aluminum-doped 4H-SiC with a doping concentration of 10^20.5 cm⁻³, grown at 1725 °C, an anion share of 0.9 and a hydrogen pressure of 10^−1 bar; VASP (PBEsol with hybrid band edges) (remark: hydrogen from H2 or its compound with the anion, whichever gives it the lower chemical potential); log10 of the hole concentration in cm⁻³ 17.65; acceptor level EA 0.354 eV; chemical-potential supersaturation 0.520 eV
WS2:Nb ([Nb] = 10^20.6 cm⁻³, growth temperature 1000 °C, anion share 0.75); VASP (PBEsol with hybrid band edges); log10 of the hole concentration in cm⁻³ 20.60; acceptor level EA 0.186 eV; chemical-potential supersaturation 0.144 eV
Ga-doped Ge with a doping level of 10^20.7 cm⁻³ and a growth temperature of 700 °C; VASP (PBEsol); log10 of the hole concentration in cm⁻³ 20.70; acceptor level EA 0.00790 eV
Li- and S-doped ZnTe (N_Li = 10^20.3 cm⁻³, N_S = 10^20.3 cm⁻³, T_growth = 1000 °C, anion share = 1); our DFT code (r2SCAN); log10 of the hole concentration in cm⁻³ 20.28; base-10 logarithm of the compensating charge per cubic centimeter 18.2; log10 of the solubility limit in cm⁻³ 20.78; chemical-potential supersaturation -0.169 eV
SnS:Na ([Na] = 10^19.62 cm⁻³, growth temperature 600 °C, anion share 1); HSE (33% exact exchange) defect energies in mass action; log10 of the hole concentration in cm⁻³ 19.71; base-10 logarithm of the compensating charge per cubic centimeter 15.6; chemical-potential supersaturation -0.141 eV
GaSe, doped with 10^16.5 cm⁻³ N, grown at 900 °C with anion share 1; VASP (PBEsol with hybrid band edges); log10 of the hole concentration in cm⁻³ 12.14; acceptor level EA 0.365 eV; chemical-potential supersaturation 0.359 eV
GaAs, doped with 10^17 cm⁻³ Zn, grown at 1000 °C with anion share 0.3; VASP (PBEsol with hybrid band edges); log10 of the hole concentration in cm⁻³ 17.01; base-10 logarithm of the compensating charge per cubic centimeter 14.37; log10 of the solubility limit in cm⁻³ 20.00; chemical-potential supersaturation -1.40 eV
GaSb:Be ([Be] = 10^19.62 cm⁻³, growth temperature 400 °C, anion share 0.45); our DFT code (r2SCAN); log10 of the hole concentration in cm⁻³ 19.62; chemical-potential supersaturation -0.148 eV